{"formula": "amorphous InGaZnO4 generated with a cooling rate of 270 K/ps", "case": "O atom (of a hydroxyl; neighbours Zn at 2.00 Å (which has 4 O), In at 2.16 Å (5 O), In at 2.60 Å (6 O); H at 0.977 Å; 0.98 Å from the defect) at interstitial H (charge +1; as a hydroxyl; nearest metals Zn at 2.3 Å, In at 2.5 Å, Zn at 2.8 Å, In at 2.9 Å and Zn at 3.1 Å), 1 eV broadening, energies calibrated against the measured ZnO peak", "xc": "r²SCAN with a full core hole", "remark": "such values missed their lab check; a learned potential made the glass", "oxygen K-edge photoabsorption onset (defined by σ reaching 0.25 Mb) [eV]": 533.37, "O K-edge XAS intensity-weighted average energy (IWAE, 528–548 eV) [eV]": 539.17, "1st peak energy in O K-XANES (of 2 peaks) [eV]": 535.8, "O K-edge absorption peak energy (2nd of 2 peaks) [eV]": 539.3}
{"formula": "a-InGaZnO (In:Ga:Zn = 1:3:2)", "case": "O atom (neighbours Ga at 1.90 Å (which has 5 O), Ga at 1.94 Å (4 O), Zn at 2.18 Å (4 O), In at 2.25 Å (5 O); 1.91 Å from the defect) at an O vacancy (charge +2; the missing O was bonded to 3 Ga; nearest metals Ga at 1.9 Å, Ga at 1.9 Å, Ga at 2.4 Å, Zn at 2.7 Å and Zn at 3.1 Å), 1 eV broadening, energies calibrated against the measured ZnO peak", "xc": "r²SCAN with half a core hole", "remark": "such values missed their lab check; a learned potential made the glass", "oxygen K-edge photoabsorption onset (defined by σ reaching 0.25 Mb) [eV]": 531.77, "O K-edge XAS intensity-weighted average energy (IWAE, 528–548 eV) [eV]": 538.89, "1st peak energy in O K-XANES (of 2 peaks) [eV]": 535.2, "O K-edge absorption peak energy (2nd of 2 peaks) [eV]": 537.6}
{"formula": "a-InGaZnO (In:Ga:Zn = 4:2:3)", "case": "O atom (neighbours Ga at 1.82 Å (which has 4 O), Zn at 1.95 Å (4 O), In at 2.23 Å (5 O)), pristine, quenched model 2, 1 eV broadening, energies calibrated against the measured ZnO peak", "xc": "r²SCAN with half a core hole", "remark": "such values missed their lab check; a learned potential made the glass", "oxygen K-edge photoabsorption onset (defined by σ reaching 0.25 Mb) [eV]": 531.86, "O K-edge XAS intensity-weighted average energy (IWAE, 528–548 eV) [eV]": 538.76, "1st peak energy in O K-XANES (of 3 peaks) [eV]": 535.3, "O K-edge absorption peak energy (2nd of 3 peaks) [eV]": 539.7, "position of the 3rd of 3 oxygen K-edge X-ray absorption peaks [eV]": 543.8}
{"formula": "amorphous In-Ga-Zn oxide (In:Ga:Zn = 3:1:2)", "case": "O atom (neighbours Ga at 1.91 Å (which has 4 O), In at 2.14 Å (5 O), In at 2.14 Å (5 O); 2.58 Å from the defect) at an O vacancy (charge +2; the missing O was bonded to 3 In; nearest metals In at 2.1 Å, In at 2.2 Å, In at 2.6 Å, In at 2.7 Å and Zn at 3.6 Å), 1 eV broadening, energy scale calibrated to ZnO's measured peak", "xc": "LAK with a full core hole on r²SCAN geometries", "remark": "such values missed their lab check; a learned potential made the glass", "oxygen K-edge photoabsorption onset (defined by σ reaching 0.25 Mb) [eV]": 531.85, "O K-edge XAS intensity-weighted average energy (IWAE, 528–548 eV) [eV]": 538.22, "1st peak energy in O K-XANES (of 3 peaks) [eV]": 533.7, "O K-edge absorption peak energy (2nd of 3 peaks) [eV]": 536.6, "position of the 3rd of 3 oxygen K-edge X-ray absorption peaks [eV]": 541.6}
{"formula": "a-InGaZnO (In:Ga:Zn = 2:1:2)", "case": "O atom (neighbours Zn at 1.89 Å (which has 4 O), Zn at 2.00 Å (4 O), In at 2.06 Å (6 O), Zn at 2.22 Å (5 O)), defect-free melt-quenched model 4, after rearrangement to a lower-energy configuration, 1 eV broadening, energies calibrated against the measured peak of ZnO", "xc": "r²SCAN with a full core hole", "remark": "such values missed their lab check; a learned potential made the glass", "oxygen K-edge photoabsorption onset (defined by σ reaching 0.25 Mb) [eV]": 531.84, "O K-edge XAS intensity-weighted average energy (IWAE, 528–548 eV) [eV]": 538.45, "1st peak energy in O K-XANES (of 2 peaks) [eV]": 534.4, "O K-edge absorption peak energy (2nd of 2 peaks) [eV]": 540.3}
{"formula": "a-InGaZnO (In:Ga:Zn = 5:1:6)", "case": "O atom (neighbours Zn at 1.91 Å (which has 4 O), In at 2.15 Å (5 O), In at 2.35 Å (6 O), In at 2.43 Å (6 O); 2.79 Å from the defect) at an O vacancy (charge +2; the missing O was bonded to 2 In and 2 Zn; nearest metals Zn at 1.9 Å, In at 2.2 Å, In at 2.3 Å, Zn at 2.6 Å and Ga at 3.2 Å), 1 eV broadening, energies calibrated against the measured ZnO peak", "xc": "r²SCAN with a full core hole", "remark": "such values missed their lab check; a learned potential made the glass", "oxygen K-edge photoabsorption onset (defined by σ reaching 0.25 Mb) [eV]": 531.15, "O K-edge XAS intensity-weighted average energy (IWAE, 528–548 eV) [eV]": 538.17, "1st peak energy in O K-XANES (of 4 peaks) [eV]": 533.4, "O K-edge absorption peak energy (2nd of 4 peaks) [eV]": 537.0, "position of the 3rd of 4 oxygen K-edge X-ray absorption peaks [eV]": 542.8, "location of the 4th of 4 maxima in the O K-edge absorption cross-section [eV]": 546.4}
{"formula": "a-InGaZnO (In:Ga:Zn = 1:1:2)", "case": "O atom (neighbours Ga at 1.82 Å (which has 4 O), Zn at 1.89 Å (3 O), In at 2.11 Å (6 O)), pristine, quenched model 4, 1 eV broadening, energies calibrated against the measured ZnO peak", "xc": "r²SCAN with half a core hole", "remark": "such values missed their lab check; a learned potential made the glass", "oxygen K-edge photoabsorption onset (defined by σ reaching 0.25 Mb) [eV]": 531.88, "O K-edge XAS intensity-weighted average energy (IWAE, 528–548 eV) [eV]": 539.02, "1st peak energy in O K-XANES (of 3 peaks) [eV]": 534.8, "O K-edge absorption peak energy (2nd of 3 peaks) [eV]": 536.8, "position of the 3rd of 3 oxygen K-edge X-ray absorption peaks [eV]": 539.8}
{"formula": "a-InGaZnO (In:Ga:Zn = 4:1:1)", "case": "O atom (neighbours Zn at 1.94 Å (which has 5 O), In at 2.04 Å (6 O), In at 2.05 Å (5 O); 3.16 Å from the defect) at an O vacancy (charge 0; the missing O was bonded to 3 In and 1 Zn; nearest metals In at 1.9 Å, In at 2.0 Å, In at 2.4 Å, Zn at 2.7 Å and Ga at 3.6 Å), 1 eV broadening, energies calibrated against the measured ZnO peak", "xc": "r²SCAN with half a core hole", "remark": "such values missed their lab check; a learned potential made the glass; it may ionize in a larger cell", "oxygen K-edge photoabsorption onset (defined by σ reaching 0.25 Mb) [eV]": 531.09, "O K-edge XAS intensity-weighted average energy (IWAE, 528–548 eV) [eV]": 538.80, "1st peak energy in O K-XANES (of 5 peaks) [eV]": 533.4, "O K-edge absorption peak energy (2nd of 5 peaks) [eV]": 536.2, "position of the 3rd of 5 oxygen K-edge X-ray absorption peaks [eV]": 539.1, "location of the 4th of 5 maxima in the O K-edge absorption cross-section [eV]": 540.9}